DFT results

## gaseous Pd(NH2)(acac)⁻, doublet, anion of: (acetylacetonato)(amido)palladium
ωB97X-D3(BJ) results
Pd–N distance: 2.024 Å
shortest Pd–O bond length (central atom to ligand): 2.162 Å
largest Pd–O separation between centre and ligand: 2.329 Å
smallest N–Pd–O valence angle: 112 deg
largest nitrogen–palladium–oxygen bond angle: 165 deg
angle subtended at Pd by two O atoms: 83 deg